Simulation summary

According to optB88-vdW, V_{Ti}[0] in NaAu3TiTe4 in P-43m, no. 215 (36 atoms per supercell, pure elements as reference) (remark: doubtful: it includes the strain energy of another functional's geometry) has an E_form of 3.63 eV. According to HSE06, V_{Zr}[0] (site 1 of 4) in Zr4NbCN4 in Cm, no. 8 (30 atoms per supercell, pure elements as reference) (remark: doubtful: it includes the strain energy of another functional's geometry) has an E_form of 3.19 eV.